DFT results

amorphous In-Ga-Zn oxide (In:Ga:Zn = 4:2:3), Ga atom (bonded to 4 O at 1.80 to 1.88 Å), defect-free, quenched sample 3 by r2SCAN meta-GGA (remark: such values missed their lab check; a learned potential made the glass; the sign means little, as η is near 1) → quadrupole coupling C_Q of ⁷¹Ga -15.4 MHz, field-gradient asymmetry η 1